Simulation summary

RPBE run on CsCl-type RhAl(110) / C11b WSi2(110) junction, bottom layer named first, 11:8 surface-cell coincidence, residual strain ≤ 2.1%, close-packed rows at 13° to those of the preceding crystal (remark: the same calculation in r2SCAN missed its lab check; an idealized interface) finished: work of adhesion (between the lower RhAl and the upper WSi2) = 2.43 J/m²
optB88-vdW//rev-vdW-DF2 run on CH3CHC/PtSi(011), Si-terminated, axes b < a < c (remark: the same calculation in rev-vdW-DF2 missed its lab check; the surface itself rearranges) finished: formation energy (against CH4(g) and H2(g)) = 3.34 eV
ωB97M-V//ωB97X-D3(BJ) run on gaseous GaMePh, name: methyl(phenyl)gallium finished: Ga 4p share of the extra electron's orbital in the relaxed anion = 38 %, Ga 4s share of the extra electron's orbital in the relaxed anion = 31 %, C 2p share of the extra electron's orbital in the relaxed anion = 16 %, C 2s share of the extra electron's orbital in the relaxed anion = 5 %, H 1s share of the extra electron's orbital in the relaxed anion = 4 %, share of the extra electron's orbital in the relaxed anion that lies outside the free atoms' occupied shells = 6 %
TASK on r²SCAN geometries run on 3C-SiC (F-43m) with Te on 6.25% of the Si sites (3.0×10²¹ cm⁻³), periodic array of neutral dopants, at the undoped r2SCAN lattice, no spin-orbit coupling (remark: not checked against measurements) finished: band velocity relative to the undoped band's (corrected for the array's band folding, at the Fermi surface) = 0.96, spectral weight kept by the unfolded band (at the Fermi surface) = 93 %, share of the band on Te (at the Fermi surface) = 22 %, share of the band on the replaced atom before doping (at the Fermi surface) = 4.8 %
optB86b-vdW on r²SCAN geometries run on TiC (Fm-3m), vacancy-mediated Si diffusion, occupying the Ti lattice site, associated with a missing Ti atom (remark: not checked against measurements; an upper bound; a lower path may be missing; activation energies built on it missed their lab check) finished: migration barrier (in all three dimensions) = 4.69 eV, top of the highest hop in which the guest moves (above the lowest guest-vacancy pair) = 3.50 eV
HSE06-D3(BJ)//r²SCAN+rVV10 run on methylated amorphous SiO2 as a model for SiOCH, with 2.8 Si–CH3 nm⁻² and 1.4 OH nm⁻², reaction OH* + HCOOH → O2CH* + H2O, surface cell area 1.45 nm² (remark: not checked against measurements; one patch of a glass that a learned potential made; the slab may have a lower form) finished: reaction energy (from the separated reactants to the adsorbed products) = -0.26 eV, reaction energy (from the separated reactants to the separated products) = 0.09 eV, desorption energy of the gaseous product = 0.34 eV
rev-vdW-DF2 run on the reaction Al(CH3)* + H* → Al* + CH4* on Ru(10-15) finished: Al-C distance in the transition state (breaking bond) = 2.15 Å, C-H distance in the transition state (forming bond) = 1.52 Å, magnitude of the transition state's imaginary frequency (rigid slab) = 1253 cm-1, net Bader charge on the adsorbate in the transition state = 1.20 e, zero-point correction to the forward barrier = -0.04 eV
PBEsol run on lanthanum- and titanium-doped Pca2_1 Hf0.5Zr0.5O2 with the two dopants on 12.5% and 6.25% of the cation sites respectively and 3.12% of the O sites vacant for charge compensation, σ = 0, Hf13Zr13La4Ti2O62 SQS (one configuration), lowest path found for P reversal of 32 f.u., no constraint on the path (remark: not checked against measurements) finished: switching barrier = 36.1 meV per formula unit
r²SCAN+rVV10 run on SiF2 on an amorphous Al2O3 film surface with [OH] = 7.2 nm⁻², molecular adsorbate, areal density 0.90 nm⁻² (remark: one small patch, and a learned potential made the glass; the surface is metastable, as it has a lower form; a bond of the surface opens) finished: shortest bond from adsorbate Si to surface O = 1.85 Å, shortest hydrogen bond (O-H···F, from the surface's H to the acceptor) = 1.97 Å, largest change in Si-F bond length on adsorption = 0.084 Å
HSE06 on r²SCAN geometries run on a-In-Zn-O (cation ratio In:Zn = 1:3), O atom (bonded to 1 In and 3 Zn; 3.50 Å from the defect) at an O vacancy (charge 0; the missing O was bonded to 1 In and 3 Zn; nearest metals Zn at 1.7 Å, In at 1.9 Å, Zn at 2.1 Å, Zn at 2.4 Å and Zn at 3.2 Å) (remark: such values missed their lab check; a learned potential made the glass; it may ionize in a larger cell) finished: quadrupole coupling C_Q of ¹⁷O = 3.60 MHz
harmonic transition-state theory on optB88-vdW//rev-vdW-DF2 run on RhF* dissociation to Rh* and F* on Rh(111) at a preadsorbed B coverage of 23.8 nm⁻², supercell area of 1.01 nm² (remark: the same calculation in rev-vdW-DF2 missed its lab check on clean surfaces' barriers; the surface itself rearranges; a bond is so stretched that an adsorbate may be little more than its pieces; the layer rearranges into a lower form than its reference; the layer has a lower arrangement that the search missed; the saddle has no imaginary mode on a rigid slab; counts from the reactant's rearranged layer) finished: log10 of the forward rate constant in s⁻¹ (200 °C) = 10.7, log10 of the forward rate constant in s⁻¹ (300 °C) = 11.0, log10 of the forward rate constant in s⁻¹ (400 °C) = 11.3
r²SCAN run on Σ9 (552)/(-1-12)[1-10] asymmetric tilt grain boundary in CsCl-type NiAl (remark: not checked against measurements; may depend on the cell's size) finished: grain boundary energy = 1.248 J/m², excess volume per area = 0.35 Å